Computed values

Within r2SCAN, In4N2PSb (#156) (under biaxial strain of -3% in the (0001) plane, other dimensions fixed) (remark: doubtful) is found to have a ΔE vs. the undeformed cell of 21.50 meV/atom.
BeZnTe2 (#160) (biaxially strained by +1.2% in the (0001) plane) was studied in MACE-MPA-0 (machine-learned potential), where its ΔE vs. the undeformed cell equals 2.771 meV/atom and its mean biaxial stress (tension positive) equals 1.384 GPa.
AgCuMgSnTe4 (#82) (uniaxial ε_[001] = +2%, ε⊥ = 0) was studied in LDA, where its ΔE vs. the undeformed cell equals 2.313 meV/atom and its uniaxial stress σ (positive in tension) equals 1.213 GPa.
Cd3HgZn2Te6 (#8) (biaxially strained by +3% in the (100) plane) was studied in PET-MAD-S 1.6 (machine-learned potential), where its ΔE vs. the undeformed cell equals 7.689 meV/atom and its mean biaxial stress (tension positive) equals 1.224 GPa.
Within r2SCAN+SOC, YRu2GeSi (I4mm) (+3% biaxial strain in the (001) plane, other dimensions held) is found to have a ΔE vs. the undeformed cell of 34.20 meV/atom and a mean biaxial stress (tension positive) of 10.06 GPa.
Within PBEsol, CsAcSe2 (#194) (biaxially strained by -0.8% in the (11-20) plane) is found to have a ΔE vs. the undeformed cell of 0.856 meV/atom and a mean biaxial stress (tension positive) of -0.462 GPa.
Within PET-OMat-S (machine-learned potential), B19 TiAu (biaxially strained by +1.5% in the (001) plane) is found to have a ΔE vs. the undeformed cell of 4.333 meV/atom and a mean biaxial stress (tension positive) of 2.678 GPa.
Within PBEsol, chalcopyrite CuBSe2 (#122) (biaxially strained by -3% in the (100) plane) is found to have a ΔE vs. the undeformed cell of 14.20 meV/atom and a mean biaxial stress (tension positive) of -4.666 GPa.
LaYMo2N6 (Pm) (+2.4% uniaxial strain along [001]) was studied in MACE-MPA-0+D3(BJ) (machine-learned potential), where its ΔE vs. the undeformed cell equals 2.208 meV/atom and its uniaxial stress σ (positive in tension) equals 1.832 GPa.
Within PET-MAD-S 1.6 (machine-learned potential), Rb2ZnGeSe4 (#121) (biaxially strained by -2% in the (100) plane) is found to have a ΔE vs. the undeformed cell of 4.959 meV/atom and a mean biaxial stress (tension positive) of -1.429 GPa.
TiNiSi4 (#123) (biaxially strained by -0.8% in the (100) plane) was studied in SevenNet-0 (machine-learned potential), where its ΔE vs. the undeformed cell equals 0.948 meV/atom and its mean biaxial stress (tension positive) equals -1.274 GPa.
Within MACE-MPA-0 (machine-learned potential), Bi12SnO20 (#197) ([111] axis strained uniaxially by -1.2%) is found to have a ΔE vs. the undeformed cell of 0.439 meV/atom and a uniaxial stress σ (positive in tension) of -0.695 GPa.
Within PBEsol, ordered ZnSn0.5Si0.5N2 (#82) (biaxially strained by +1% in the (001) plane) is found to have a ΔE vs. the undeformed cell of 1.518 meV/atom and a mean biaxial stress (tension positive) of 2.056 GPa.
CdZn3Se4 (R3m) (+2.4% biaxial strain in the (11-20) plane) was studied in r2SCAN, where its ΔE vs. the undeformed cell equals 9.524 meV/atom and its mean biaxial stress (tension positive) equals 2.590 GPa.
Within PBEsol, scheelite-type CaWO4 ([001] axis strained uniaxially by -1%) is found to have a ΔE vs. the undeformed cell of 0.444 meV/atom and a uniaxial stress σ (positive in tension) of -1.116 GPa.
Within LDA, Cs2GeF2Cl4 (I4/mmm) (+3% biaxial strain in the (001) plane) is found to have a ΔE vs. the undeformed cell of 3.064 meV/atom and a mean biaxial stress (tension positive) of 0.581 GPa.
Within HSE06+D3(BJ), Lu2PbI2 (R-3m) (-2.25% biaxial strain in the (0001) plane, other dimensions held) is found to have a ΔE vs. the undeformed cell of 9.905 meV/atom and a mean biaxial stress (tension positive) of -2.164 GPa.
Within LDA, Mg2Si (Fm-3m) (+4.5% shear strain between [001] and [110]) is found to have a ΔE vs. the undeformed cell of 6.336 meV/atom and a tangential stress of 2.120 GPa.
Ga3P2Sb (#119) (biaxially strained by +1.6% in the (001) plane) was studied in r2SCAN, where its ΔE vs. the undeformed cell equals 4.295 meV/atom and its mean biaxial stress (tension positive) equals 1.910 GPa.
Within r2SCAN-L, KAg2SbSe4 (#121) (biaxially strained by +1% in the (100) plane) is found to have a ΔE vs. the undeformed cell of -5.249 meV/atom and a mean biaxial stress (tension positive) of -0.060 GPa.
GaAl5SbAs5 (#156) (biaxially strained by -4.5% in the (0001) plane) was studied in GFN1-xTB (tight binding), where its ΔE vs. the undeformed cell equals 42.45 meV/atom and its mean biaxial stress (tension positive) equals -6.978 GPa.
ordered Sn0.5Ge0.5Se2 (#12) (biaxially strained by +0.75% in the (100) plane) was studied in PET-OMAD-S+D3(BJ) (machine-learned potential) (remark: doubtful: it relaxed to a cell whose proportions differ from the given one's by over 8%), where its ΔE vs. the undeformed cell equals 0.377 meV/atom and its mean biaxial stress (tension positive) equals 0.422 GPa.
1T-PtS2 (#164) (under +1.12% shear between [1-100] and [0001]) was studied in MACE-MPA-0+D3(BJ) (machine-learned potential), where its ΔE vs. the undeformed cell equals 0.104 meV/atom and its tangential stress equals 0.163 GPa.
Within PET-MAD-S 1.6 (machine-learned potential), Ta3P5 (Cmcm) (+1.5% biaxial strain in the (010) plane) is found to have a ΔE vs. the undeformed cell of 4.420 meV/atom and a mean biaxial stress (tension positive) of 2.584 GPa.